Computed values

Compound & System & Functional & Remark & eQV_zz/h at the ⁴⁵Sc nucleus [MHz] \\
\hline
Si & point defect Sc$_{\mathrm{i}}$, charge +1, spin 1, about C3v symmetry, nucleus: Sc with 10 Si at 2.50 to 2.82 Å, part of the defect and with the most spin & PBEsol on HSE06 geometries & not checked against measurements; the ground state is unsure & -3.87 \\